Q: What does r2SCAN give for Al$_2$EuTe$_4$ (No. 97)?
A: The mean atomic volume is 33.1 Å^3/atom.

Q: What does PBE give for AcPt (Pnma)?
A: The net magnetic moment μ is 0.00 Bohr magnetons per atom.

Q: What does HSE06 give for AlEuN$_3$Si (No. 4)?
A: The E$_g$^HSE06 is 2.48 eV.

Q: What does the RPA on the volume (on PBEsol's orbitals) give for lithium nitrate (R-3c)?
A: The V$_0$ (RPA) is 9.50 Å^3/atom.

Task: estimate the r2SCAN+rVV10 result for Li$_2$PtSe$_2$ (No. 71).
Answer: mean atomic volume 20.8 Å^3/atom

Task: estimate the HSE06 result for AlB$_4$NO$_6$ (No. 186).
Answer: theoretical band gap 9.20 eV

Task: estimate the r2SCAN result for IrPaSe4 (P2/m, #10).
Answer: net magnetic moment μ 0.00 Bohr magnetons per atom

Q: What does r2SCAN give for Ag4SO4 (I-42m)?
A: The net magnetic moment μ is 0.00 Bohr magnetons per atom.

Q: What does r2SCAN+rVV10 give for CdI2-type RhTe$_2$?
A: The net magnetic moment μ is 0.00 Bohr magnetons per atom.

Q: What does PBE give for CaMg (Pm-3m) (no spin)?
A: The incompressibility is 25 GPa.

Q: What does r2SCAN give for BaFe$_2$O$_5$Ra (No. 71)?
A: The net magnetic moment μ is 0.00 Bohr magnetons per atom.

Q: What does r2SCAN+U give for CoFeMnO$_4$ (No. 91)?
A: The formation enthalpy is -1.70 eV atom⁻¹.

Q: What does r2SCAN+U give for Rb2MnV2O7 (C2/m)?
A: The formation enthalpy is -2.37 eV atom⁻¹.

Q: What does r2SCAN give for B$_5$CrNi$_3$ (No. 63)?
A: The max. atomic moment is 1.70 Bohr magnetons, the J$_s$ is 0.00 T, the absolute value of the spin polarization at E$_F$ is 0.0 % and the energy of the lowest non-ferromagnetic order relative to the ferromagnetic state is -80 meV per magnetic atom.

Q: What does HSE06 give for AlCeSrO<sub>4</sub> (I4mm)?
A: The theoretical band gap is 2.87 eV.

Task: estimate the HSE06 result for BBeLiN$_2$ (No. 10).
Answer: theoretical band gap 3.51 eV